{"compound": "RuTeCl", "space_group": "P1̄", "system": "P-1 order with 54% unlike pairs", "method": "N12", "remark": "doubtful: it includes the strain energy of another functional's geometry", "total energy with respect to the C2/m-ordered phase [meV per atom]": -46.40}